First-principles data

Q: What does Boltzmann equation in r2SCAN give for LiAlSi (F-43m)?
A: The r²SCAN-calculated mean κ_ph at 300 K is 20.18 W m⁻¹ K⁻¹.

Task: estimate the Boltzmann equation in r2SCAN result for monoclinic scandium oxide fluoride (P2₁/c).
Answer: r²SCAN-calculated mean κ_ph at 300 K 8 W m⁻¹ K⁻¹, ratio of maximum to minimum directional lattice thermal conductivity at 300 K from the Boltzmann transport equation with the r2SCAN functional 1.46, lattice thermal conductivity along the least conductive direction at 300 K (BTE, r2SCAN) 6.44 W m⁻¹ K⁻¹ and average frequency-normalised phonon linewidth at 300 K (Boltzmann transport, r2SCAN) 1.9 %

Task: estimate the Boltzmann equation in r2SCAN result for Na₂Mg(CO₃)₂ (R3̄).
Answer: r²SCAN-calculated mean κ_ph at 300 K 3.25 W m⁻¹ K⁻¹, ratio of maximum to minimum directional lattice thermal conductivity at 300 K from the Boltzmann transport equation with the r2SCAN functional 1.31, lattice thermal conductivity along the least conductive direction at 300 K (BTE, r2SCAN) 2.68 W m⁻¹ K⁻¹ and average frequency-normalised phonon linewidth at 300 K (Boltzmann transport, r2SCAN) 3.6 %

Task: estimate the Boltzmann equation in r2SCAN result for KLiSe (P4/nmm).
Answer: r²SCAN-calculated mean κ_ph at 300 K 3.82 W m⁻¹ K⁻¹

Task: estimate the Boltzmann equation in r2SCAN result for LiGeB (F4̄3m) (temperature: 300).
Answer: r²SCAN-calculated mean κ_ph at 300 K 43.58 W m⁻¹ K⁻¹